{"compound": "Si(100)-(2×1), with one H on each dimer atom", "system": "band of the Si-Cl stretch of Cl bonded to Si (mixed with the motion of the slab's own bonds; one mode per cell) at the reacting site after the step Si-H* + HfCl4 → Si-Cl* + HfHCl3, 1.2 nm² cell", "method": "GGA-PBEsol", "remark": "not checked against measurements; the product may have lower forms; rough, from few k-points", "infrared intensity (per cell, summed over both in-plane directions) [km/mol]": 16}
{"compound": "β-Si3N4(0001) (NH2: 6.0 nm⁻², NH: 6.0 nm⁻²)", "system": "band of the umbrella of CH3 bonded to N (mixed with the antisymmetric deformation of CH3 bonded to Si; 2 modes per cell) at the reacting site after the step N-H* + SiMe3(NMe2) → N-SiMe2(NMe2)* + CH4, 1.5 nm² surface cell", "method": "r²SCAN+rVV10", "remark": "not checked against measurements; the product may have lower forms", "infrared intensity (per cell, field normal to the surface) [km/mol]": 1.2}
{"compound": "α-cristobalite SiO2(101) with a single-silanol density of 4.9 nm⁻²", "system": "band of the wag of CH2 bonded to C and Si (mixed with the rock of CH3 bonded to C; one mode per cell) at the reacting site after the step O-H* + Si(nPr)(OMe)3 → O-Si(nPr)(OMe)2* + MeOH, 1.6 nm² surface cell", "method": "r²SCAN+rVV10", "remark": "not checked against measurements; the product may have lower forms", "infrared intensity (per cell, field normal to the surface) [km/mol]": 1.9}
{"compound": "hydroxyl-terminated α-Al2O3(0001) (15.3 μ-OH/nm²)", "system": "band of the O-H stretch of OH bonded to two Al (the higher in wavenumber of 2 such; 2 modes per cell) at the reacting site before the step O-H* + HfCl4 → O-HfCl3* + HCl, 1.4 nm² surface cell", "method": "GGA-PBEsol", "remark": "not checked against measurements; rough, from few k-points", "infrared intensity (per cell, summed over both in-plane directions) [km/mol]": 9.0}
{"compound": "AlN(0001), with OH on three in four of the top Al atoms and H2O on the rest", "system": "band of the scissor of OH2 bonded to Al (the higher in wavenumber of 2 such; one mode per cell), 1.0 nm² cell", "method": "rev-vdW-DF2", "remark": "not checked against measurements; the slab has an unscreened polarization field", "infrared intensity (per cell, field normal to the surface) [km/mol]": 12}
{"compound": "hydroxylated monoclinic HfO2(-111) with terminal and bridging OH densities of 2.3 and 2.3 nm⁻² respectively", "system": "band of the antisymmetric C-H stretch of CH3 bonded to O (6 modes per cell) at the reacting site after the step O-H* + Hf(OMe)4 → O-Hf(OMe)3* + MeOH, 1.3 nm² surface cell", "method": "r²SCAN+rVV10", "remark": "not checked against measurements; the product may have lower forms", "infrared intensity (per cell, field normal to the surface) [km/mol]": 17}